Computed values

With r2SCAN+rVV10, we obtain for RhSeF (C2/m) a specific heat at constant volume at 298 K of 0.334 J g⁻¹ K⁻¹.
Calculations on Sb2SeS2 (R-3m) with HSE06+SOC yield an intrinsic Seebeck coefficient along the a axis at 600 K of -342 μV K⁻¹, an intrinsic Seebeck coefficient along the a axis at 900 K of -210 μV K⁻¹, an intrinsic Seebeck coefficient along the c axis at 600 K of 784 μV K⁻¹ and an intrinsic Seebeck coefficient along the c axis at 900 K of 619 μV K⁻¹.
Calculations on CaCu2S2 (P-3m1) with r2SCAN yield a centre of the most intense infrared absorption band of 229 1/cm, an intensity of the strongest IR band of 830 km/mol, a sum of infrared (IR) band intensities of 1392 km/mol and a highest LO frequency of the IR-active modes of 328 1/cm.
With r2SCAN+rVV10, we obtain for ZnIn4P4S (R3m) (for T = 300 K) a lattice thermal conductivity κ_L of 12 W/(m·K), a monoisotopic lattice thermal conductivity of 12 W/(m·K), a κ_L at 100 nm grain size of 5.0 W/(m·K), a thermal diffusivity of the lattice of 7.8 mm²/s, an isochoric heat capacity per unit volume of 1.53 MJ/(m³ K) and a heat-capacity-weighted anharmonic phonon linewidth as a percentage of frequency of 1.5.
With r2SCAN, we obtain for BaY2ZnO5 (Pnma) a ∂P_a/∂T at constant strain at 300 K of 4.8 MPa/K, a ∂P_b/∂T at constant strain at 300 K of 4.8 MPa/K and a thermal pressure coefficient along the c axis at 300 K of 4.0 MPa/K.
With r2SCAN+SOC, we obtain for holes in the valence band of CaLa2S2F4 (I4/mmm) a thermopower at 300 K for a doping level of 1e+18 cm⁻³ of 540 μV K⁻¹, a thermopower at 300 K for a doping level of 1e+19 cm⁻³ of 343 μV K⁻¹, a thermopower at 300 K for a doping level of 1e+20 cm⁻³ of 166 μV K⁻¹ and a thermopower at 300 K for a doping level of 1e+21 cm⁻³ of 78 μV K⁻¹.
With r2SCAN, we obtain for Cd3BeS4 (P-43m) a F_vib(50 K) of 40 meV atom⁻¹, a F_vib(100 K) of 36 meV atom⁻¹, a F_vib(200 K) of 18 meV atom⁻¹, a F_vib(298 K) of -9 meV atom⁻¹, a F_vib(600 K) of -134 meV atom⁻¹ and a F_vib(1000 K) of -359 meV atom⁻¹.
Calculations on holes in the valence band of KZnAs (P63/mmc) with HSE06+SOC yield a maximum PF/τ at 300 K of 8.1 ×10¹⁰ W/(m K² s), a maximum PF/τ at 600 K of 27 ×10¹⁰ W/(m K² s) and a maximum PF/τ at 900 K of 50 ×10¹⁰ W/(m K² s).
Calculations on Cs2NaVO4 (P21/m) (for T = 300 K) with r2SCAN yield a phonon frequency below which 50% of the heat is carried of 30 1/cm and a phonon frequency below which 90% of the heat is carried of 123 1/cm.
Calculations on ZnNiPtO4 (Imma) with r2SCAN+U yield a calculated band gap E_g of 1.02 eV.
Calculations on BaSr2Mn2Si4O14 (C2) with r2SCAN+U and HSE06 yield a centre of the most intense infrared absorption band of 1016 1/cm, an intensity of the strongest IR band of 1808 km/mol, a sum of infrared (IR) band intensities of 16765 km/mol and a highest LO frequency of the IR-active modes of 1086 1/cm.
Calculations on NaNbO3 (R3c) with r2SCAN yield a calculated band gap of the nonpolar reference structure of 2.50 eV.
With r2SCAN+SOC, we obtain for TlTmS2 (R-3m) an intrinsic thermopower at 900 K with a scattering rate proportional to the density of states of 782 μV K⁻¹.
Calculations on β-CoO2H with r2SCAN+U yield an O–H nearest-neighbor distance of 1.20 Å and a Co–O nearest-neighbor distance of 1.90 Å.
With r2SCAN, we obtain for Ruddlesden-Popper Sr2ZrO4 (I4/mmm) (remark: without LO-TO splitting) a highest optical phonon frequency at Γ of 593 1/cm.
With r2SCAN+U, we obtain for Tl2Mn(H2P2O7)2·2H2O (P-1) a mean on-site interatomic force constant (IFC) for Tl of 25 N/m, a mean on-site interatomic force constant (IFC) for Mn of 148 N/m, a mean on-site interatomic force constant (IFC) for H of 215 N/m, a mean on-site interatomic force constant (IFC) for P of 1029 N/m and a mean on-site interatomic force constant (IFC) for O of 405 N/m.